Calculated properties

At the optB88-vdW//rev-vdW-DF2 level, the reaction Ir(EtCp)(chd)(g) → Ir(s) + 35/4 C(s) + 17/4 CH4(g) (chd: 1,3-cyclohexadiene) (remark: this method missed its lab check, putting depositions too far uphill) shows a reaction energy from total electronic energies of -5.77 eV, a free energy of reaction, ΔGr, at 200 °C and a partial pressure of 1 bar for each gas of -7.94 eV, a free energy of reaction, ΔGr, at 300 °C and a partial pressure of 1 bar for each gas of -8.34 eV and a free energy of reaction, ΔGr, at 400 °C and a partial pressure of 1 bar for each gas of -8.73 eV.

According to rev-vdW-DF2, an ordered monolayer of the silanetriol C4H12O3Si (O-H* + R-Si(OH)3 → O-Si(OH)2R* + H2O, R = butyl) on β-Si3N4(0001) surface with 6.0 OH/nm² and 6.0 NH/nm² (molecules packed at 2 per nm², 1 to a cell) (remark: this kind of calculation missed its lab check; such changes were mostly too negative; the silanes aren't cross-linked) has a work function change upon coating (vacuum level shift, no band bending) of -0.35 eV.

According to r2SCAN+rVV10, a free-standing (010) slab of polar orthorhombic (Pca21) ZrO2 with 8 cation layers (polar c axis, bare surfaces) (remark: not checked against measurements) has a γ_surf (mean of both faces) of 2.09 J/m², an E_rel (reference: bulk monoclinic P21/c) of 472.6 meV per cation, an energy of the parent bulk crystal relative to the bulk monoclinic (P21/c) phase of 34.8 meV per cation and a vacuum-level difference ΔE_vac between the two sides (absolute value) of 0.00 eV.

According to rev-vdW-DF2//r2SCAN+rVV10, the reaction Hf(NMe2)4 → Hf(NMe2)3* + NMe2* (Hf(NMe2)4 = tetrakis(dimethylamido)hafnium) at a full inhibitor layer of benzotriazole (bound by benzotriazole → C6H5N3*; 1.9 per nm²) on bare Ru(0001) (1.57 nm² cell) (remark: not checked against measurements; an unconfirmed saddle) has an ETS relative to the separated reactants of -0.43 eV, an activation barrier from the adsorbed state of 0.54 eV and a change in transition-state energy due to the inhibitor (inhibited − uninhibited, most favorable site on each) of 2.12 eV.

According to ωB97M-V//r2SCAN+rVV10, the reaction SiH2(g) → SiH2* (addition to dangling bonds; the Si atom bridges the two sites) at two neighbouring top atoms (bare C and bare C) on otherwise H-passivated 4H-SiC(000-1) (0.98 nm² supercell) (remark: not checked against measurements; a structure isn't fully relaxed) has an overall reaction energy, from the separated reactants to the product of -5.39 eV.

At the ωB97M-V//ωB97X-D3(BJ) level, the gas-phase dissociative electron attachment e⁻ + AlH(OH)2 → AlH(OH) + OH⁻ (remark: not checked against measurements) shows a thermochemical threshold at 0 K of 3.88 eV.

According to HISS, a Si dangling bond (backed by three O) near the interface of SiO2 on Si(001) under 1.5% biaxial tension (3.6 Å into the amorphous SiO2 from interface 2, total charge 0, reaction: Si• + H2 → Si-H + H) (remark: one path at one site in one model; the same calculation in HSE06 missed its lab check) has an energy change from the isolated neutral dangling bond and gaseous H2 to the initial state of 0.01 eV, a TS energy referenced to the separated reactants, neutral dangling bond and gas-phase H2 of 0.48 eV, a formation energy of the final state from the neutral dangling bond and gas-phase H2 of 0.25 eV and a reaction energy from isolated reactants to isolated products of 0.23 eV.

According to HSE06 on r2SCAN geometries, an O atom (bonded to 3 In; to 2 In and 1 Zn without the defect; 2.19 Å from the defect) at an O vacancy holding two H (charge +2; as one H on metal and a hydroxyl; the missing O was bonded to 3 In; nearest metals In at 2.0 Å, In at 2.1 Å, In at 2.3 Å, Zn at 3.1 Å and In at 3.2 Å) in amorphous InGaZnO4 (remark: such values missed their lab check; a learned potential made the glass) has a ¹⁷O C_Q of 5.73 MHz.